Simulation summary

Compound  Space group  Method  Remark  Result
V5Sb3P  P63/mcm  PBE  -  lattice parameter a 7.806 Å; unit cell dimension c 5.567 Å
HfTi2VO8  Pmmm  PBEsol  doubtful: it includes the strain energy of another functional's geometry  ΔHf -3.01 eV per atom